(20-1)-oriented monoclinic yttrium sesquioxide surface (C2/m, monoclinic); DFT-r2SCAN; surface energy σ: 0.9 J/m^2; vs measured: Y2O3 (monoclinic, C2/m): mean surface energy 2.78 J/m² (surface enthalpy)
(211)-oriented Sr12Ge3SiO8 surface (I23, cubic); DFT-r2SCAN (remark: may be polar); surface energy σ: 0.9 J/m^2
(311)-oriented ThCu4Au surface (F-43m, cubic); DFT-r2SCAN; surface energy σ: 1.6 J/m^2
(101)-oriented Li3CuHgZnSnSiS8 surface (P2, monoclinic); DFT-r2SCAN; surface energy σ: 0.6 J/m^2